{"formula": "rhombohedral Y2BeN2S", "sg": "R-3m", "xc": "DFT (r2SCAN)", "heat of formation [eV per atom]": -1.84}
{"formula": "hexagonal MgAu5", "sg": "P-62m", "xc": "DFT (r2SCAN)", "heat of formation [eV per atom]": -0.26}
{"formula": "cubic Mg3Ni20P6", "sg": "Fm-3m", "xc": "r2SCAN, Reuss's bound at 300 K", "BR (300 K, r2SCAN) [GPa]": 177.8}
{"formula": "monoclinic BeCN2", "sg": "Pc", "xc": "DFT (r2SCAN)", "calculated minimum vertical gap between the valence and conduction bands [eV]": 2.38}
{"formula": "trigonal InSnSbO6", "sg": "P312", "xc": "DFT (r2SCAN)", "ε_elec from r2SCAN": 4.05}
{"formula": "monoclinic Co8S9Cl60", "sg": "C2", "xc": "DFT (r2SCAN)", "density [g/cm3]": 2.57, "signed distance to the hull of all other phases (positive above) [meV per atom]": 49, "cohesive energy [eV per atom]": 2.32}
{"formula": "orthorhombic TmZn2", "sg": "Imma", "xc": "PBEsol, Reuss's bound at 300 K", "PBEsol Reuss bulk modulus KR at 300 K [GPa]": 76.2}
{"formula": "orthorhombic HF (hydrogen fluoride)", "sg": "Cmc2_1", "xc": "DFT (r2SCAN)", "high-frequency dielectric constant": 1.77, "lowest optical phonon frequency at Γ [cm⁻¹]": 74, "highest phonon frequency at Γ with the non-analytical term correction [cm⁻¹]": 3312}